DFT results

At the r2SCAN meta-GGA level, HgMg$_{4}$O$_{5}$ [R$\bar{3}$m] shows a ρ of 5.86 g/cc, an E$_{compound}$ − E$_{competing}$ phases of 24 meV atom⁻¹ and a cohesive energy per atom of 4.59 eV/atom.
At the DFT (PBEsol) level, PbYb [P4/mmm] shows a ρ(300 K) for 8 nm × 8 nm wire of 17.5 μΩ·cm.